{"formula": "Y₂Ga₂Se", "sg": "R3̄m", "case": "Te substitutional on Se (TeSe), 1 in 7", "xc": "SevenNet-0 (machine-learned potential)", "substitution energy [eV]": 0.67}
{"formula": "Zr₂GaN", "sg": "R3m", "xc": "TM", "calculated band gap [eV]": 0.00}
{"formula": "Ca₃Cu₇MgZn", "sg": "R3m", "xc": "r²SCAN", "bulk modulus [GPa]": 72}
{"formula": "NaLi2CoF6", "sg": "R3", "xc": "r²SCAN", "largest spin moment on one atom [μB]": 3.237}
{"formula": "MgAg₂SiSSe₃", "sg": "Cm", "xc": "r²SCAN", "electron effective mass [electron masses]": 0.19}
{"formula": "Hf₅Mn₄Ga (110) surface", "sg": "P4/mmm", "case": "8.9 Å film", "xc": "MACE-MPA-0 (machine-learned potential)", "surface energy [J/m²]": 1.85}
{"formula": "3R-ScAgO₂ (112̄0) surface", "case": "9.6 Å film", "xc": "r2SCAN+D3(BJ)", "ionization energy [eV]": 4.92}
{"formula": "Zn₆InGa₈", "sg": "R3̄", "xc": "r²SCAN", "remark": "doubtful: it includes the strain energy of another functional's geometry", "formation energy [eV per atom]": 0.09}
{"formula": "Ba₄MgIn", "sg": "P4/mmm", "case": "neutral antisite Mg on the Ba sublattice (MgBa) (13-fold site), 24-atom cell", "xc": "r²SCAN", "mean outward shift of the defect site's first shell of neighbours [Å]": -0.231, "largest shift of a host atom [Å]": 0.554}
{"formula": "Sr₂Au₂Ge₃", "sg": "P2₁/m", "case": "Si substitutional on Ge (SiGe) (9-fold site), 1 in 12", "xc": "r²SCAN", "density of states within about 0.4 eV of the Fermi level [states/eV per atom]": 0.308}
{"formula": "NaHf₂VF₁₁", "sg": "C2/m", "xc": "WC", "calculated widest gap near the Fermi level [eV]": 5.047, "calculated gap between filled and empty levels [eV]": 1.669}
{"formula": "NaAlSnPbO₆", "sg": "R3", "xc": "PBEsol", "volume [Å³ per atom]": 11.8}
{"formula": "Pt₂PdCu₃", "sg": "P4/mmm", "case": "neutral antisite Pd on the Cu sublattice (PdCu) (next to 4 Cu and 8 Pt), 54-atom cell", "xc": "r²SCAN", "density of states within about 0.4 eV of the Fermi level [states/eV per atom]": 0.951}
{"formula": "Zn₂Ga₂Al₃ (100) surface", "sg": "C2/m", "case": "22.8 Å film", "xc": "r2SCAN+SOC", "density of states within about 0.2 eV of the Fermi level [states/eV per atom]": 0.341}
{"formula": "GaAl2PSb2", "sg": "Cm", "xc": "r2SCAN+D3(BJ)-ATM", "electron effective mass [electron masses]": 0.25}
{"formula": "Rh₅Ni₄", "sg": "I4/mmm", "xc": "r²SCAN", "density of states within about 0.2 eV of the Fermi level [states/eV per atom]": 1.065, "spin polarisation near the Fermi level [%]": -10.97, "largest spin moment on one atom [μB]": 0.930}